With HSE06-D3(BJ)//r2SCAN+rVV10, we obtain for the reaction Mg(C5H5)2(g) + H* → MgC5H5* + C5H6(g) (exchange with a surface group; the molecule's C atom bonds to the surface group's H atom, and the rest of the molecule stays on the surface) at a surface P atom on H-passivated InP(001) with a 2×2 reconstruction (one H on each dimer, 1.39 nm² cell) (remark: not checked against measurements) a ΔE_ads before reaction (negative if bound) of -1.12 eV, an E(separated products) − E(separated reactants) of -0.05 eV, a reaction energy excluding product desorption (separated reactants to adsorbed products) of -0.59 eV and a product desorption energy of 0.54 eV. Calculations on the reaction N-Hf(C5H5)(NMe2)2* + NH3 → N-Hf(C5H5)(NH2)(NMe2)* + HNMe2 (co-reactant's ligand exchange; following N-H* + HfCp(NMe2)3 → N-Hf(C5H5)(NMe2)2* + HNMe2; the grafted Hf is bonded to one NH of the surface) on β-Si3N4(0001) with 6.0 surface NH2 and 6.0 surface NH species per square nanometre (1.50 nm² cell) with r2SCAN+rVV10 (remark: not checked against measurements) yield a ΔE_ads before reaction (negative if bound) of -0.34 eV, an E(separated products) − E(separated reactants) of 0.10 eV, an E(separated products, best site found) − E(separated reactants) of -0.15 eV, a reaction energy excluding product desorption (separated reactants to adsorbed products) of 0.04 eV and a product desorption energy of 0.06 eV. Calculations on the etch step HBr(g) → Br (on 1 Ga) + H (on 1 As) (HBr splitting its H-Br bond, starting over Ga and As) on clean In0.5Ga0.5As(110) surface (1.46 nm² cell) with RPBE//r2SCAN+rVV10 (remark: not checked against measurements; the alloy is an ordered stand-in) yield an adsorption energy of the reactant in the initial state, negative when bound of 0.08 eV, a reaction energy ΔEr from the isolated reactants to the product of -0.68 eV and a ΔE of the same dissociation (separated reactants → most stable product found, not necessarily bonded as written) of -0.86 eV. With HSE06-D3(BJ)//r2SCAN+rVV10 with a CCSD(T) cluster correction, we obtain for the reaction H2S → SH* + H* (dissociative adsorption) on bare α-quartz SiO2(0001), closed by siloxane bridges (1.44 nm² cell) (remark: not checked against measurements) a pre-reaction adsorption energy (negative = energetically favorable) of -0.21 eV. With RPBE//r2SCAN+rVV10, we obtain for the etch step *GaF2 + HF(g) → *GaF2-F + H (on 1 O) (HF splitting its H-F bond; once the site has reacted with 2 HF) on bare a-InGaZnO4 (1.16 nm² cell) (remark: not checked against measurements; one patch of a glass that a learned potential made) an adsorption energy of the reactant in the initial state, negative when bound of -0.29 eV. With HSE06-D3(BJ)//r2SCAN+rVV10, we obtain for the reaction BH3(g) → BH2* + H* (dissociative adsorption; BH2 goes to the Ge atom and H to the Si atom) at neighbouring atoms of two dimers in one row (bare Si and bare Ge) on 2×1 reconstruction of the clean Si(001) surface (2.36 nm² cell) (remark: not checked against measurements) a ΔE_ads before reaction (negative if bound) of -2.13 eV and an overall reaction energy, from the separated reactants to the product of -1.33 eV. Calculations on the reaction Ge2H6(g) → Ge2H5* + H* (dissociative adsorption) at neighbouring atoms of two dimers in one row (bare Si and bare Si) on otherwise H-covered Si(001)-2×1 (2.36 nm² cell) with HSE06-D3(BJ)//r2SCAN+rVV10 (remark: not checked against measurements) yield a ΔE_ads before reaction (negative if bound) of -0.65 eV and an overall reaction energy, from the separated reactants to the product of -2.92 eV. With r2SCAN+rVV10, we obtain for the reaction O-H* + Sn(NMe2)4 → O-Sn(NMe2)3* + HNMe2 (first ligand exchange) on wurtzite-phase ZnO(0001) ALD starting surface with 5.6 bridging hydroxyls (OH) per nm² (1.08 nm² cell) (remark: not checked against measurements; the polar slab has an unscreened field) a ΔE_ads before reaction (negative if bound) of -2.49 eV, an E(separated products) − E(separated reactants) of -1.93 eV, an E(separated products, best site found) − E(separated reactants) of -2.28 eV, a reaction energy excluding product desorption (separated reactants to adsorbed products) of -2.83 eV and a product desorption energy of 0.90 eV.